Computed values

Compound; System; Method; Remark; Solution energy (taking up rutile TiO2 and giving off monoclinic HfO2) [eV per Ti]; Change on doping in the vacuum-level step (face near the dopants minus far face) [eV]
a free-standing (001) film of 6 cation layers cut from monoclinic (P21/c) HfO2; 2×1 cell, bare, doped with 1 Ti for Hf per 53 Å² cell, dopants in the second cation layer; LDA on r2SCAN+rVV10 geometries; not checked against measurements; 0.181; -0.02